HSE gives dibarium silicide [Fm-3m] a calculated band gap of 0.33 eV.
GGA-PBEsol predicts that Ge2STe [Cm] (-1% biaxial strain in the (001) plane) (remark: doubtful: the gap is so narrow that the bands may be inverted) has a hole effective mass mh* harmonically averaged over directions of 0.064 m0.
LDA predicts that cubic spinel cadmium indate has a CBM effective mass of 0.13 m0.
PET-OMAD-S (machine-learned potential) predicts that ordered Sn0.25Ge0.5625Si0.1875 [P3m1] has a lowest Γ-point phonon frequency excluding acoustic modes (imaginary reported as negative) of 25.29 cm⁻¹.
PBE0@PBE predicts that InGaAl2O6 [R3] (R3 configuration, 75% heteroatomic pairs) has a calculated band gap of 5.68 eV.
r²SCAN gives sodium hexachlorostannate(IV) [Fm-3m] a theoretical density of 2.651 g cm⁻³, a mean nearest-neighbor separation of 2.662 angstrom, a unit-cell parameter a of 9.815 angstrom and an avg. NN distance at the Na site (12 neighbors) of 3.470 angstrom.
LAK gives HfPtS4 [P2/m] (+1.5% biaxial strain in the (100) plane, other dimensions held) a calculated minimum direct band gap of 1.398 eV.
GGA-PBE gives RbFeTe2 [C2/c] (+1.5% biaxial strain parallel to (100)) a unit-cell parameter a of 7.931 angstrom, a length of lattice vector b of 13.21 angstrom, a c of 6.071 angstrom, a theoretical density of 4.486 g cm⁻³, a mean nearest-neighbor separation of 2.854 angstrom and a distance from rubidium to the closest atom in its first coordination shell of 3.769 angstrom.
GGA-PBEsol gives PdNi [R-3m] (+1% biaxial strain parallel to (0001)) an electronic density of states near the Fermi level (within about 0.2 eV) of 1.565 states/eV per atom, a ⟨vF⟩ of 2.938 10⁵ m/s, a degree of spin polarisation around EF of -77.17 %, a maximum atom-resolved spin moment of 0.857 μ_B, an energy relative to the unstrained structure of 2.733 meV/atom and an average in-plane stress (tensile positive) of 3.645 GPa.
LDA gives ordered In0.75Ga0.25Te [I422] (+1% biaxial strain parallel to (001)) a calculated band gap of 0.00 eV.
r²SCAN gives ordered ZnS0.5Se0.5 [Pmn21] (+0.8% biaxial strain parallel to (010)) a unit-cell parameter a of 3.932 angstrom, a length of lattice vector b of 6.722 angstrom, a c of 6.454 angstrom, a theoretical density of 4.708 g cm⁻³, a mean nearest-neighbor separation of 2.368 angstrom and a distance from zinc to the closest atom in its first coordination shell of 2.335 angstrom.
GGA-PBEsol predicts that Pt2Ir2GeSi3 [Pm] has an electronic density of states near the Fermi level (within about 0.2 eV) of 0.137 states/eV per atom.
GGA-PBEsol gives SrCaHfZrO6 [F-43m] a V/N of 13.8 Å3/atom.
RPBE gives PbPdCo2O4 [P2/m] (remark: doubtful: it includes the strain energy of another functional's geometry) a ΔHf of -0.70 eV per atom.
PET-MAD-S 1.6 (machine-learned potential) gives Cu3NbSe3S [R3m] (+2% biaxial strain parallel to (11-20), zero out-of-plane strain) an energy relative to the unstrained structure of 4.576 meV/atom and an average in-plane stress (tensile positive) of 1.598 GPa.
GGA-PBEsol gives Sn4Ge5C [R3m] a unit-cell parameter a of 4.138 angstrom, a c of 51.22 angstrom, a theoretical density of 5.574 g cm⁻³ and a mean nearest-neighbor separation of 2.422 angstrom.
PET-MAD-S 1.6 (machine-learned potential) predicts that Na2TaNbO6 [R-3] (uniaxial ε_[0001] = -3%, ε⊥ = 0) has an energy relative to the unstrained structure of 8.273 meV/atom and an axial stress under uniaxial loading (tensile positive) of -7.529 GPa.
GGA-PBEsol predicts that Sc4AlInN6 [C2/m] has a V/N of 11.0 Å3/atom.
PET-OMAD-S (machine-learned potential) gives Cd3Al [P4/mmm] a lowest Γ-point phonon frequency excluding acoustic modes (imaginary reported as negative) of 37.86 cm⁻¹.
GGA-PBEsol gives In2GeSiO7 [Cm] (-2.25% biaxial strain parallel to (001), zero out-of-plane strain) a mean nearest-neighbor separation of 1.750 angstrom, a distance from indium to the closest atom in its first coordination shell of 2.057 angstrom and a longest In bond length in the first coordination shell of 2.235 angstrom.
PET-OMAD-S (machine-learned potential) gives ordered PdSe0.5Te0.5 [P-6m2] a polycrystalline shear modulus in the Voigt-Reuss-Hill approximation of 13.79 GPa, a VRH-averaged elastic modulus E of 39.84 GPa, an elastic stiffness c11 of 138.8 GPa, an elastic stiffness c12 of 115.2 GPa, an elastic stiffness c13 of 98.40 GPa and an elastic stiffness c33 of 171.3 GPa.
PW91 gives InAlP2 [P-4m2] (+1% biaxial strain in the (001) plane, other dimensions held) a calculated minimum direct band gap of 1.446 eV. As measured, Al0.5In0.5P (alloy, F-43m) has a smallest direct gap of 2.61 eV (film, 6e+17 carriers per cm³, p-type cladding layer in laser structure, photoreflectance).
SevenNet-l3i5 (machine-learned potential) gives PbSrSn2O6 [P-6m2] a lowest Γ-point phonon frequency excluding acoustic modes (imaginary reported as negative) of -176.6 cm⁻¹.
r2SCAN+rVV10 gives ScPb2SbO6 [Fm-3m] a calculated minimum direct band gap of 3.167 eV.
r2SCAN+D4 predicts that indium(III) oxide [C2/m] (+2% biaxial strain parallel to (100), zero out-of-plane strain) (remark: doubtful) has a hole effective mass mh* harmonically averaged over directions of 2.253 m0.
PET-MAD-S 1.6 (machine-learned potential) predicts that TaWN2 [Imm2] (+1% biaxial strain parallel to (001)) has an energy relative to the unstrained structure of 3.729 meV/atom and an average in-plane stress (tensile positive) of 5.639 GPa.
r²SCAN gives BaNdFe2O5 [Pmma] (remark: 4f levels left out) a calculated gap between occupied and unoccupied bands at the sampled k-points (may overestimate the band gap, reported as 0 below 0.1 eV) of 0.00 eV.
WC gives ZnSiTe3 [R3c] (remark: without LO-TO splitting) a highest Γ-point phonon frequency of 284 cm⁻¹.
Tersoff (force field) gives ordered Si0.5Ge0.5 [P3m1] a lowest Γ-point phonon frequency excluding acoustic modes (imaginary reported as negative) of 103.9 cm⁻¹.
PET-OMAD-S (machine-learned potential) gives HfSnS4 [I-4m2] a V/N of 25.3 Å3/atom.
GGA-PBEsol gives B2AlSb3 [Imm2] a V/N of 21.3 Å3/atom.
GGA-PBEsol gives a freestanding sheet of SnHfS2Se2 a ΔHf of -0.86 eV per atom.